Calculated properties

| Compound | Space group | System | Method | Remark | Result |
|---|---|---|---|---|---|
| sodium cadmium manganese chloride (Na2CdMnCl6) | R3 | - | DFT-PBEsol | - | magnetic moment 0.50 μB per atom |
| Cu2Bi2TiO4SeS | Cmcm | - | DFT (r2SCAN) | - | volume 14.8 Å³ per atom |
| Zr-Os-Ni compound Zr6OsNi | I4/mmm | - | DFT-PBEsol | - | volume 19.3 Å³ per atom |
| Co-Pt-Pd compound Co2PtPd | Pmmm | - | EAM (force field) | - | lowest optical phonon at the zone centre (negative if imaginary) 87.42 cm⁻¹ |
| Ag2InGaO4 | P-31m | - | DFT (r2SCAN) | - | formation energy -1.34 eV per atom |
| Ti-Cu-Cd compound TiCu4Cd | F-43m | - | DFT-PBEsol | - | density of states within about 0.2 eV of the Fermi level 0.349 states/eV per atom; shear modulus (Hill average) 70.44 GPa; Young's modulus (Hill average) 182.3 GPa; elastic constant C11 224.3 GPa; elastic constant C12 109.2 GPa; elastic constant C44 80.63 GPa |
| vanadium platinum telluride (VPtTe4) | P2/m | - | rev-vdW-DF2 | - | magnetic moment 0.26 μB per atom |
| WMoS3Se | - | sheet, +2% uniaxial strain in its plane, at right angles to a shortest lattice vector, other dimensions held | Stillinger-Weber (force field) | without LO-TO splitting | highest zone-center phonon 489 cm⁻¹ |